{"compound": "Al-terminated L12 Al3Sc(100) with one adsorbed Cl atom per cell", "system": "slab supercell with a 134 Å² surface area per side", "method": "r2SCAN", "mean Al–Cl bond distance across the interface between added atoms and substrate [Å]": 2.40}
{"compound": "L12 Al3Li(111) with one adsorbed Cl atom per cell", "system": "111 Å² surface cell", "method": "r2SCAN", "mean Al–Cl bond distance across the interface between added atoms and substrate [Å]": 2.30, "mean Li–Cl bond distance across the interface between added atoms and substrate [Å]": 2.33}
{"compound": "single Cl adatom per surface supercell on the Al-terminated (100) face of CsCl-structured NiAl", "system": "slab supercell with a 131 Å² surface area per side", "method": "r2SCAN", "mean Al–Cl bond distance across the interface between added atoms and substrate [Å]": 2.17}